Simulation summary

We ran r²SCAN on Mg₄Pd₃Cu intermetallic (space group Pmmm) and found that its electronic DOS in a window of about ±0.4 eV centered on the Fermi energy is 0.338 states/eV per atom and its ΔE vs. I4/mmm order is -0.812 meV/atom.

We ran r²SCAN on Zr₈Pt₄Zn₃Hg intermetallic (space group Immm) and found that its electronic DOS in a window of about ±0.4 eV centered on the Fermi energy is 0.880 states/eV per atom.

We ran HSE12 on the silver indium selenide AgInSe₂ (space group R3m) and found that its electronic DOS in a window of about ±0.4 eV centered on the Fermi energy is 0.063 states/eV per atom.

When the lanthanum manganese carbide LaMnC₂ (space group P4₁) is calculated with PBEsol, the electronic DOS in a window of about ±0.4 eV centered on the Fermi energy is 0.481 states/eV per atom, the spin polarization near the Fermi level is -50.75 % and the highest spin magnetic moment among all atomic sites is 2.213 μ_B.

We ran r²SCAN on the scandium chromium boride ScCrB₄ (space group Cmmm) and found that its electronic DOS in a window of about ±0.4 eV centered on the Fermi energy is 0.214 states/eV per atom.

We ran r²SCAN on the nickel sulfide Ni₄S (space group I4̄2m) (at the lattice parameters of Pd₄S) and found that its electronic DOS in a window of about ±0.4 eV centered on the Fermi energy is 1.002 states/eV per atom, its spin polarization near the Fermi level is -79.74 % and its highest spin magnetic moment among all atomic sites is 0.592 μ_B.

When MnPd2Al4 (space group R-3m) (no spin) is calculated with PBEsol, the electronic DOS in a window of about ±0.4 eV centered on the Fermi energy is 0.759 states/eV per atom and the energy difference ΔE with respect to the ferromagnetically initialised state is 144.2 meV per Mn atom.

We ran r²SCAN on Pd₆AlBi intermetallic (space group Amm2) and found that its electronic DOS in a window of about ±0.4 eV centered on the Fermi energy is 0.421 states/eV per atom.

When Ga₇NAs₆ (space group R3m) (at the lattice parameters of In₇NAs₆) is calculated with r²SCAN, the electronic DOS in a window of about ±0.4 eV centered on the Fermi energy is 0.100 states/eV per atom.

When Sn7Si2C3 (space group P3m1) (at 6 GPa) is calculated with OFR2, the electronic DOS in a window of about ±0.4 eV centered on the Fermi energy is 0.375 states/eV per atom.

We ran HSE06 on Sc₆Pd₂Ga₃Sn intermetallic (space group I4mm) and found that its electronic DOS in a window of about ±0.4 eV centered on the Fermi energy is 0.469 states/eV per atom.

We ran r²SCAN on the osmium oxide Os₉O₁₀ (space group P1̄) (at the lattice parameters of Fe₉O₁₀) and found that its electronic DOS in a window of about ±0.4 eV centered on the Fermi energy is 0.493 states/eV per atom.